Simulation summary

| Crystal | System | Method | Remark | E_FS^seg, bulk NiSi2 substitutional site to NiSi2 fracture surface (negative if bound) [eV] |
|---|---|---|---|---|
| Sb replacing Si at the NiSi2(111)/α-quartz SiO2(0001) coincidence interface (Si-terminated NiSi2, O-terminated SiO2) | one solute atom per 0.88 nm², matched at 7:4 surface cells, rotated by 19.1°, SiO2 strained by 2.4% and 2.4% | r²SCAN | not checked against measurements; an idealized interface, with no sites tried inside the SiO2; the partner has distorted; the fracture surfaces are metastable; the conductor would break within itself first; the bare oxygen-rich face may have a lower form | -3.15 |